Simulation summary

When K₂WO₂F₄ (space group C2/m, #12) is calculated with DFT (r2SCAN), the lowest zone-center optical phonon frequency (negative if imaginary) is 38.29 1/cm, the mean clamped-ion dielectric constant is 2.512 and the polarization-averaged long-wavelength refractive index is 1.585.
When ZrSnTe₄ (space group P2/m, #10) is calculated with HSE06+D3(BJ), the E_form is -0.55 eV per atom.
We ran DFT (r2SCAN) on AgYPd2 (space group P4/mmm) and found that its electronic DOS in a window of about ±0.2 eV centered on the Fermi energy is 0.328 states/eV per atom, its average Fermi velocity is 5.546 10⁵ m/s, its unscreened plasma energy averaged over polarisation directions is 4.496 eV, its ωp (basal plane) is 4.648 eV, its unscreened plasma frequency along c is 4.177 eV and its direction-averaged ρλ is 17.18 10⁻¹⁶ Ω m².
When PbAgO₂ (space group P4/mmm, #123) is calculated with DFT (r2SCAN), the lowest zone-center optical phonon frequency (negative if imaginary) is -130.0 1/cm.
We ran PET-OMat-S (machine-learned potential) on Ba2ScAsO6 (space group Fm-3m) and found that its polycrystalline longitudinal elastic wave velocity vl is 6.614 km s⁻¹, its isotropic aggregate VS is 3.916 km s⁻¹ and its Debye temperature derived from elastic moduli is 545.0 K.
When Mg₂CdZnSe₄ (space group Cm, #8) (+1.6% biaxial strain in the (001) plane, other dimensions held) is calculated with DD-r2SCANH, the calculated energy band gap is 3.13 eV.
When Cs₂VI₃F (space group Immm, #71) (+1% uniaxial strain along [010]) is calculated with DFT (r2SCAN), the magnetization M is 0.43 μB/atom.
When Nb₆PdGa (space group Pm3̄, #200) is calculated with BLYP (remark: doubtful: it includes the strain energy of another functional's geometry), the E_form is -0.09 eV per atom.
We ran DFT (r2SCAN) on CdHgSSe (space group P3m1) and found that its atomic volume is 27.4 Å³/atom.
When GaAl₄N₂P₃ (space group I4̄m2, #119) (-0.8% biaxial strain in the (001) plane) is calculated with SG4 (remark: without LO-TO splitting), the ω_max(Γ) is 580 1/cm.
We ran DFT (r2SCAN) on K₂MgGeS₄ (space group I4̄2m, #121) (remark: without LO-TO splitting) and found that its ω_max(Γ) is 401 1/cm.
We ran MACE-MPA-0 (machine-learned potential) on K₂Sn₂PSb (space group P3m1, #156) (remark: without LO-TO splitting) and found that its ω_max(Γ) is 244 1/cm.
When GaAl₃AsSb₃ (space group R3m, #160) (+3% uniaxial strain along [1-100]) is calculated with DFT-PBEsol, the elastic strain energy is 6.270 meV per atom and the uniaxial stress (+ tensile, − compressive) is 2.432 GPa.
When ScGe₂InSeS₄ (space group Cm, #8) is calculated with DFT (r2SCAN), the average electron effective mass is 0.63 m_e.
We ran DFT-PBEsol on VW₇ (space group P4/mmm, #123) and found that its electronic DOS in a window of about ±0.2 eV centered on the Fermi energy is 0.382 states/eV per atom, its Hill-averaged shear modulus GH is 147.3 GPa, its aggregate Young's modulus Y (VRH) is 381.4 GPa, its elastic stiffness coefficient c11 is 496.4 GPa, its elastic stiffness coefficient c12 is 235.4 GPa and its elastic stiffness coefficient c13 is 197.2 GPa.
We ran CHGNet 0.3.0 (machine-learned potential) on CeFeGe₃ (space group I4mm, #107) (+2% uniaxial strain along [001], other dimensions held) (remark: without LO-TO splitting) and found that its ω_max(Γ) is 226 1/cm.